{"compound": "ordered LaP0.5Sb0.5", "space_group": "P4/mmm", "method": "TM", "volume [Å³ per atom]": 30.7}